monoclinic Pt$_2$Co$_2$SiGe (Pm) by PET-OMat-S (machine-learned potential) (remark: without LO-TO splitting) => highest zone-center phonon frequency 372 cm⁻¹
antiperovskite Fe$_3$MnN, -3% [110] uniaxial strain, lateral dimensions fixed by DFT (PBEsol) (remark: doubtful) => net magnetic moment 0.39 μB per atom
cubic NbHfCl$_6$ (Fm-3m) by DFT (PBEsol) => formation energy -1.36 eV per atom
rhombohedral BiLi$_6$RbO$_6$ (R-3m) by DFT (PBE) => formation energy -1.71 eV per atom